Computed values

Within GGA-PBEsol, Ga2 N3 Sc1 (space group P3m1) is found to have a lowest optical phonon at the zone centre (negative if imaginary) of 97.69 cm⁻¹.
WC-type chromium monocarbide (-2% biaxial strain in the (0001) plane) was studied in MACE-MPA-0 (machine-learned potential), where its lowest optical phonon at the zone centre (negative if imaginary) equals 426.4 cm⁻¹.